Formula, Symmetry, Functional, States at the Fermi level [per eV per atom]
rhombohedral Ga13Mg2, R-3m, r²SCAN, 0.40
orthorhombic PdTa2Te5, Cmcm, r2SCAN+rVV10, 0.13